First-principles data

- MoTi₂SSe₅ (space group P3m1, #156): LDA (remark: doubtful: it includes the strain energy of another functional's geometry) formation energy -1.02 eV per atom
- ordered Zr₁.₅Ti₁.₅Sn (space group P6̄m2, #187): MACE-MPA-0 (machine-learned potential) formation energy -0.30 eV per atom
- B1 scandium mononitride, biaxially strained by +1.5% in the (110) plane: HSE12 theoretical lowest direct band-gap energy E_dir 2.284 eV, strain-induced change in total energy 7.819 meV atom⁻¹, avg. in-plane stress (+ = tension) 7.407 GPa; vs observed: unstrained ScN (rock-salt, Fm-3m): smallest direct gap 2.1 eV
- copper aluminum telluride (CuAlTe₂) (space group Ama2, #40): HSE06 formation energy -0.47 eV per atom
- C17H13F3O5S (space group P-1), at 2 GPa: rVV10 unit-cell edge length a 7.730 Å, unit-cell edge length b 9.041 Å, c-axis lattice parameter 10.90 Å, theoretical density 1.812 g cm⁻³, average nearest-neighbor distance 1.220 Å, shortest S–neighbor distance in the first coordination shell 1.440 Å
- Pb₅HgSe₃Te₃ (space group P3m1, #156): HSE06 theoretical electronic band gap 0.89 eV
- orthorhombic beryllium silicon nitride: PBEsol formation energy -1.30 eV per atom
- Sc4CoAg3 (space group P4/mmm): PET-OMat-S (machine-learned potential) stiffness matrix element C44 44.32 GPa, Poisson's ratio (Voigt–Reuss–Hill average) 0.334, polycrystalline longitudinal elastic wave velocity vl 4.594 km/s, transverse elastic wave velocity in the polycrystal 2.293 km/s, θD from elastic constants 287.0 K